According to r2SCAN, rhombohedral Na1 Rh1 S2(0001) (R-3m) has a surface energy of 0.67 J/m2.
According to r2SCAN, the (01-1) surface of ZnMoO4 (P-1) has a surface energy of 0.31 J/m2.
According to r2SCAN, cubic O6 Sr2 Ta1 Ti1(111) (Fm-3m) has a surface energy of 1.58 J/m2.
At the r2SCAN level, rhombohedral C10 Mo4 Sc4 Ta1 Ti1(10-14) (R3m) (remark: perhaps lowered by a distortion) shows a surface energy of 2.28 J/m2.
According to r2SCAN, the (001) surface of HoScPd (Pnma) has a surface energy of 1.26 J/m2.
According to r2SCAN, rhombohedral Bi4 Cu1 Ge1 Ir7 Se8 Te3(10-11) (R3) (remark: may be polar) has a surface energy of 1.01 J/m2.
According to r2SCAN, the (110) surface of TlPdF5 (P212121) has a surface energy of 0.19 J/m2.
According to r2SCAN, triclinic Ag1 Au1 Ga1 In1 Se1 Te3(100) (P1) has a surface energy of 0.22 J/m2.
At the r2SCAN level, the (213) surface of kesterite Cu2ZnGeS4 (I-4) (remark: may be polar) shows a surface energy of 0.61 J/m2.
At the r2SCAN level, tetragonal Co1 Ga1 In1 Zn1(001) (P42nm) (spin polarization neglected) shows a surface energy of 1.28 J/m2.
According to r2SCAN, orthorhombic cobalt dioxide(221) (Pbcn) has a surface energy of 1.40 J/m2.
At the r2SCAN level, tetragonal Ag1 Ge1 Te3 Tl1(100) (P4/mcc) shows a surface energy of 0.15 J/m2.
At the r2SCAN+rVV10 level, rhombohedral Br1 Cl1 Na2 Rb2 Sb2 Sn2(11-23) (R3m) (remark: may be polar) shows a surface energy of 0.49 J/m2.
At the r2SCAN level, tetragonal Cd1 Ga2 P4 Sn1(001) (P-42m) shows a surface energy of 0.94 J/m2.
At the r2SCAN level, orthorhombic Ga3 Rh1(111) (Cmcm) shows a surface energy of 1.05 J/m2.
At the r2SCAN level, the (0001) surface of Zr5Ge3 (P63/mcm) shows a surface energy of 1.78 J/m2.
At the r2SCAN+rVV10 level, tetragonal Co2 Hf2 Sn1 Te1(201) (P-4m2) (spin polarization neglected) (remark: may be polar) shows a surface energy of 2.18 J/m2.
At the r2SCAN level, tetragonal Fe1 Mn1 N2(112) (P-4m2) shows a surface energy of 1.57 J/m2.
According to r2SCAN+rVV10, trigonal C3 In2 Te3(0001) (P3m1) has a surface energy of 0.14 J/m2.
At the r2SCAN+rVV10 level, triclinic Nb1 Re5 Te8(001) (P1) shows a surface energy of 0.39 J/m2.
According to r2SCAN, tetragonal Al2 O6 W1(211) (P42/mnm) has a surface energy of 1.16 J/m2.
According to r2SCAN, the (211) surface of Cu6Sn4Si6P12S (I-43m) (remark: may be polar) has a surface energy of 0.87 J/m2.
According to r2SCAN, monoclinic Ga3 O6 Tl1(20-1) (Cm) has a surface energy of 0.82 J/m2.
According to r2SCAN, the (411) surface of Tc5BeSi2 (I4/mcm) has a surface energy of 2.69 J/m2.